DFT results

formula & case & theory & remark & initial-state Ga 1s binding-energy shift (relative to its element's mean in the defect-free film) [eV] & initial-state Ga 1s binding-energy shift (relative to the same atom without the defect) [eV] \\
\hline
amorphous Ga-Zn mixed oxide with a molar Ga-to-Zn ratio of 2:1 & Ga atom (bonded to 4 O; 3.75 Å from the defect) at an O vacancy holding two H (charge 0; as two H on metals; the missing O was bonded to 2 Ga and 1 Zn; nearest metals Ga at 1.7 Å, Zn at 1.8 Å, Ga at 2.1 Å, Ga at 3.0 Å and Ga at 3.3 Å) & DFT-r2SCAN & not checked against measurements; a learned potential made the glass; with the core hole its sign may differ & -0.18 & -0.09 \\
amorphous Ga-Zn oxide (Ga:Zn = 5:1) & Ga atom (bonded to 5 O; 3.83 Å from the defect) at interstitial H (charge -1; as a hydroxyl; nearest metals Zn at 2.5 Å, Ga at 2.5 Å, Zn at 2.6 Å, Ga at 2.8 Å and Ga at 3.0 Å) & DFT-r2SCAN & not checked against measurements; a learned potential made the glass; metals trap two of the electrons; without the cell's charged background, about 0.2 eV higher per unit of positive charge; with the core hole its sign may differ & -0.39 & 0.01 \\
amorphous In-Ga mixed oxide with a molar In-to-Ga ratio of 1:5 & Ga atom (bonded to 4 O; 3.64 Å from the defect) at an O vacancy holding one H (charge +1; as H on metal; the missing O was bonded to 1 In and 2 Ga; nearest metals Ga at 1.9 Å, Ga at 2.1 Å, In at 2.2 Å, Ga at 3.6 Å and Ga at 3.6 Å) & DFT-r2SCAN & not checked against measurements; a learned potential made the glass; without the cell's charged background, about 0.2 eV higher per unit of positive charge; with the core hole its sign may differ & -0.17 & 0.08 \\
amorphous In-Ga mixed oxide with a molar In-to-Ga ratio of 1:1 & Ga atom (bonded to 5 O; 2.59 Å from the defect) at interstitial H (charge -1; as a hydroxyl; nearest metals Ga at 2.6 Å, In at 2.7 Å, In at 2.9 Å, In at 2.9 Å and Ga at 2.9 Å) & DFT-r2SCAN & not checked against measurements; a learned potential made the glass; metals trap two of the electrons, and in HSE06 such forms are almost never as stable as charge +1; without the cell's charged background, about 0.2 eV higher per unit of positive charge; with the core hole its sign may differ & 0.27 & 0.23 \\